First-principles data

compound  space group  theory  remark  magnetization M [μ_B/atom]
PdSr$_3$Ba$_2$  #63  r2SCAN meta-GGA  -  0.0
double perovskite MnNiHo$_2$O$_6$  -  r2SCAN+U  4f moments left out  0.5
SnGdTe  #129  r2SCAN meta-GGA  the magnetic order is undecided  0.0
ZrGd$_2$O$_5$  #62  r2SCAN meta-GGA  the magnetic order is undecided  0.0
CCl$_2$F$_2$  #43  rev-vdW-DF2  -  0.0
Cd2Zn2SeS3  C2  r2SCAN+rVV10  -  0.0
GaPd$_3$Sc$_2$  #164  r2SCAN meta-GGA  -  0.0
AuPt$_8$Ce$_3$  #160  r2SCAN meta-GGA  the magnetic order is undecided  0.2